Calculated properties

amorphous Ta₂O₅ film surface with an areal OH density of 4.7/nm², reaction Ru(tmm)(CO)3 → Ru(tmm)(CO)2* + CO (Ru(tmm)(CO)3 = tricarbonyl(trimethylenemethane)ruthenium) at a full inhibitor layer of acetylacetone (enol) (bound by Hacac + OH* → C5H7O2* + H2O; 3.1 per nm²), less one molecule per cell,, cell footprint 1.27 nm²
functional: rev-vdW-DF2//r2SCAN+rVV10
remark: not checked against measurements; one patch of a glass that a learned potential made; the slab has a lower form
reaction energy (from the separated reactants to the adsorbed products): 0.58 eV
reaction energy (from the separated reactants to the separated products): 0.73 eV

the reaction ScCl* → Sc* + Cl* on Al/Sc-terminated Al3Sc(111) precovered with 13.8 Al per nm², 1.16 nm² cell
functional: optB88-vdW//rev-vdW-DF2
remark: this method puts whole depositions too far uphill
reaction energy (each species adsorbed separately): 1.21 eV

reaction NiCp(NO)* → Ni(cyclo[CCHCHCHCH])(NO)* + H* on Si-terminated NiSi2(111)
functional: optB88-vdW//rev-vdW-DF2
remark: this method puts whole depositions too far uphill
reaction energy (each species adsorbed separately): -0.27 eV

bare Ru(0001) slab, reaction NiCp2 → Ni(C5H5)* + C5H5* (NiCp2 = bis(cyclopentadienyl)nickel), cell footprint 1.01 nm²
functional: optB88-vdW//r2SCAN+rVV10
remark: not checked against measurements
reaction energy (from the separated reactants to the adsorbed products, with the surface annealed): -3.94 eV

BO(ads) → B(ads) + O(ads) on δ-Ni₂Si(100) (Ni-terminated, cell axes b < a < c)
functional: r2SCAN+rVV10//rev-vdW-DF2
remark: not checked against measurements
reaction energy (each species adsorbed separately): 1.40 eV

CHNH₂* → CNH₂* + H* on the N-terminated ε-TaN(10-11) surface
functional: r2SCAN+rVV10//rev-vdW-DF2
remark: not checked against measurements
reaction energy (each species adsorbed separately): -0.35 eV

transfer of the acetylacetonate ligand from adsorbed Al(N(CH₃)₂)2(acac) to the Al/Ni-terminated NiAl(110) surface to leave adsorbed Al(N(CH₃)₂)2, acac: acetylacetonate
functional: rev-vdW-DF2
remark: this method puts whole depositions too far uphill
reaction energy (each species adsorbed separately): 0.59 eV

H-covered Si(110) surface, apart from the reacting sites, reaction SiH2Cl* + H* → SiH2* + HCl(g) (elimination from an adsorbed fragment; the group's Cl leaves with the other site's H, and its Si atom bonds to that site) at two bonded surface atoms (Si-SiH2Cl and Si-H), cell cross-section 1.25 nm² parallel to the surface
functional: rev-vdW-DF2//r2SCAN+rVV10
remark: not checked against measurements
reaction energy (to the separated products): 2.39 eV
reaction energy (to the adsorbed products, before desorption): 2.20 eV
desorption energy of the gaseous product: 0.19 eV